an isolated Si atom adsorbed on the basal plane of single-layer 1T-SnS2 was studied in r2SCAN+rVV10 (remark: this method missed its lab check on barriers; may depend on the cell and k-mesh), where its lowest hopping diffusion barrier equals 0.327 eV.

a single Mn adatom on Mo(211) was studied in GGA-PBEsol (remark: the same calculation in r2SCAN+rVV10 missed its lab check on barriers), where its lowest hopping diffusion barrier equals 0.386 eV, its activation energy for adatom hopping in the second easiest direction equals 1.592 eV and its activation energy for adatom exchange with a surface atom equals 1.386 eV.

an isolated H atom adsorbed on the bare (101) facet of anatase TiO2 was studied in HSE06//r2SCAN+rVV10 (remark: the same calculation in r2SCAN+rVV10 missed its lab check on barriers; the program warned about an electronic state), where its lowest hopping diffusion barrier equals 0.890 eV and its activation energy for adatom hopping in the second easiest direction equals 1.449 eV.

a single Ni adatom on 1.5% biaxially tensile-strained Co(0001) was studied in r2SCAN+rVV10 (remark: not checked against measurements), where its lowest hopping diffusion barrier equals 0.054 eV.

Within RPBE, Sb_1 on Os(0001) (remark: the same calculation in r2SCAN+rVV10 missed its lab check on barriers) is found to have a lowest hopping diffusion barrier of 0.197 eV.

Within RPBE, a single Pb adatom on Pt(100) (remark: the same calculation in r2SCAN+rVV10 missed its lab check on barriers) is found to have a lowest hopping diffusion barrier of 0.532 eV and an activation energy for adatom exchange with a surface atom of 0.826 eV.

a single Cu adatom on a WS2 monolayer was studied in r2SCAN+rVV10 in VASP (remark: this method missed its lab check on barriers), where its lowest hopping diffusion barrier equals 0.248 eV.

Within r2SCAN+rVV10, an isolated Au adatom on Rh(111) under 1.5% biaxial compressive strain (remark: not checked against measurements; the slab's magnetism may be an artefact) is found to have a lowest hopping diffusion barrier of 0.125 eV.

a single Cu adatom on 3% biaxially tensile-strained Ag(111) was studied in r2SCAN+rVV10 (remark: not checked against measurements), where its lowest hopping diffusion barrier equals 0.080 eV.

a single F adatom on Zr(0001) was studied in r2SCAN+rVV10 (remark: this method missed its lab check on barriers; the slab's magnetism may be an artefact), where its lowest hopping diffusion barrier equals 0.450 eV.

Within r2SCAN+rVV10, a single Ga adatom on Ni(111) (remark: this method missed its lab check on barriers) is found to have a lowest hopping diffusion barrier of 0.077 eV.

Within GGA-PBEsol, a single Sb adatom on Au(111) (remark: the same calculation in r2SCAN+rVV10 missed its lab check on barriers) is found to have a lowest hopping diffusion barrier of 0.197 eV.

Mn_1 on Mg(0001) was studied in r2SCAN+rVV10 (remark: this method missed its lab check on barriers), where its lowest hopping diffusion barrier equals 0.015 eV.

an isolated Co adatom on Ta(110) whose top layer contains Sb at a fraction of 1/4 was studied in GGA-PBEsol (remark: not checked against measurements; the adatom is metastable, as it's lower once it enters or rearranges the surface; the adatom is partly embedded, or the surface buckles under it; functionals disagree on its spin; the added element's arrangement is assumed), where its lowest hopping diffusion barrier equals 0.927 eV and its activation energy for adatom exchange with a surface atom equals 0.247 eV.

an isolated Al adatom on Cu(111) under 1.5% biaxial compressive strain was studied in GGA-PBEsol (remark: not checked against measurements), where its lowest hopping diffusion barrier equals 0.046 eV.

Within rev-vdW-DF2, Na adatom on θ-TaN(0001) with 1 ML NH at the next N sites (remark: the same calculation in r2SCAN+rVV10 missed its lab check on barriers; an idealized termination) is found to have a lowest hopping diffusion barrier of 0.278 eV.

B_1 on Hf(0001) was studied in RPBE (remark: the same calculation in r2SCAN+rVV10 missed its lab check on barriers; the slab's magnetism may be an artefact), where its lowest hopping diffusion barrier equals 0.621 eV.

an individual C atom on an uncovered InP(110) substrate was studied in rev-vdW-DF2 (remark: the same calculation in r2SCAN+rVV10 missed its lab check on barriers; the adatom is only metastable, as it can enter the surface; the adatom is metastable, as it's lower once it enters or rearranges the surface; it may sink or react before it hops), where its lowest hopping diffusion barrier equals 0.853 eV.

Si_1 on Nb(100) was studied in r2SCAN+rVV10 (remark: this method missed its lab check on barriers), where its lowest hopping diffusion barrier equals 1.980 eV and its activation energy for adatom exchange with a surface atom equals 2.010 eV.

Within RPBE, an isolated Pt adatom on Ir(111) under 1.5% biaxial compressive strain (remark: not checked against measurements) is found to have a lowest hopping diffusion barrier of 0.250 eV.

Within GGA-PBEsol, Ga_1 on Al(100) (remark: the same calculation in r2SCAN+rVV10 missed its lab check on barriers) is found to have a lowest hopping diffusion barrier of 0.508 eV and an activation energy for adatom exchange with a surface atom of 0.296 eV.

N adatom on bare WC(0001), W-terminated was studied in r2SCAN+rVV10 (remark: this method missed its lab check on barriers), where its lowest hopping diffusion barrier equals 1.010 eV.

S adatom on bare TiN(111), Ti-terminated was studied in r2SCAN+rVV10 (remark: this method missed its lab check on barriers; the program warned about an electronic state; the slab's magnetism may be an artefact), where its lowest hopping diffusion barrier equals 0.280 eV.

Pt adatom on clean wz-ZnO(10-10), single-adatom limit was studied in HSE06//r2SCAN+rVV10 (remark: the same calculation in r2SCAN+rVV10 missed its lab check on barriers; the adatom is metastable, as it's lower once it enters or rearranges the surface), where its lowest hopping diffusion barrier equals 0.775 eV and its activation energy for adatom hopping in the second easiest direction equals 1.499 eV.

Within GGA-PBEsol, a single Ta adatom on monolayer h-BN under 1.5% of biaxial tension (remark: the same calculation in r2SCAN+rVV10 missed its lab check on barriers; functionals disagree on its spin) is found to have a lowest hopping diffusion barrier of 0.339 eV.

Within r2SCAN+rVV10, a single Pt adatom on monolayer MoTe2 (remark: this method missed its lab check on barriers) is found to have a lowest hopping diffusion barrier of 0.734 eV.